Crystal & Case & Method & Remark & Rh 3d5/2 binding energy (referenced to the Fermi level, calibrated to one measured line) [eV] & EB(Rh 3d5/2) − EB(substrate Rh 3d5/2) [eV] \\
\hline
bare (111)-oriented rhodium surface & surface Rh atom (bonded to H and 9 Rh, and to C of the adsorbate; 0.1 Å above the adsorbate-free surface's top heavy atom) beside reacted AlMe2Cl (split into CH3AlCl (on Rh) and CH3 (on Rh)), coverage = 1.01/nm2 & PBEsol ΔSCF on r2SCAN+rVV10 geometries & its lab check passed, but had no case like this; other products may be lower & 307.06 & -0.16 \\